Calculated properties

Crystal & Space group & Case & Theory & Remark & Result & measured \\
\hline
cubic FeNi2Ga & #225 & parallel (FM) spin order & mTASK & - & net spin moment 1.00 μB/atom & FeNi2Ga (orthorhombic martensite): saturation moment per atom = 0.792 μB (5 K) \\
tetragonal WPd7 & #139 & - & PET-MAD-S 1.6 (machine-learned potential) & without LO-TO splitting & top zone-centre optical mode 222 cm⁻¹ & - \\
tetragonal Ba2Pb4TiO8 & #139 & - & MACE-MPA-0 (machine-learned potential) & - & ΔE_f -1.91 eV atom⁻¹ & - \\
rhombohedral Sc2Al3BN6 & #146 & - & PET-OMat-S (machine-learned potential) & without LO-TO splitting & top zone-centre optical mode 786 cm⁻¹ & - \\
ζ′-Au5Sn & - & +3% shear deformation between [0001] and [1-100] & MS-PBEl & - & reflectance at 589 nm 69.06 %; refractive index at 589 nm 1.796; optical extinction coefficient at a wavelength of 589 nm 3.925; refractive index at 193 nm 1.615; optical extinction coefficient at a wavelength of 193 nm 1.733 & - \\
monoclinic Ti2PdNiSi4 & #6 & - & optB88-vdW & doubtful: it includes the strain energy of another functional's geometry & ΔE_f -0.38 eV atom⁻¹ & - \\
orthorhombic Zn8SeTe7 & #25 & - & DFT-PBEsol & - & harmonic average of the effective mass of holes over crystal directions 0.208 mₑ; median optical excitation energy 4.459 eV & - \\
hexagonal ZrMn6GaPb5 & #187 & - & HSE12s & not the ground state & calculated bandgap energy 0.00 eV & - \\
tetragonal Ti5Mo4Ni & #123 & - & DFT-r2SCAN & - & DOS within ~0.2 eV of E_F 1.287 states/eV per atom & - \\
BaZrF6 & Fm-3m & -2.25% biaxial strain in the (110) plane, other dimensions held & WC & - & calculated bandgap energy 7.21 eV & - \\
rhombohedral MgTiBr6 & #148 & - & DFT-HSE06 & - & cell volume per atom 27.7 A^3/atom & - \\
rhombohedral TaNbRuCo3 & #160 & - & DFT-r2SCAN & doubtful & net spin moment 0.83 μB/atom & - \\